Calculated properties

(001) orthorhombic perovskite NaTaO3 surface [Pnma], slab thickness = 5.5 Å / GGA-PBE / ionization energy: 6.05 eV
(11-20) NiCuAl surface [P3m1], slab thickness = 4.0 Å / GGA-PBE / density of states within about 0.2 eV of the Fermi level: 0.971 states/eV per atom
(010) β-Ga2Se3 surface, slab thickness = 18.0 Å / BLYP / calculated smallest direct gap: 1.134 eV; vs measured: bulk Ga2Se3 (β, Cc): band gap 1.98 eV (300 K, electrical)
WMoS2Se2 [Pm], 2D sheet, layer number N = 1 / r2SCAN+D3(BJ) / electron affinity: 3.96 eV
HfPtSe3Te [P3m1], -1% biaxial strain in the (0001) plane / GGA-PBEsol / density of states within about 0.4 eV of the Fermi level: 0.234 states/eV per atom
Bi2Te3 [R-3m], 2D sheet, thickness of 3 layers / DFT-LDA / electron affinity: 4.69 eV; vs measured: Bi2Te3 (R-3m): electron affinity 5.2 eV
Pb7S6Se [C2/m] / HSE06@PBE / calculated widest gap near the Fermi level: 0.872 eV / calculated gap between filled and empty levels: 0.872 eV
RuPdGe2 [Pmn21], (010) surface, 11.6 Å film / GGA-PBE / work function: 4.69 eV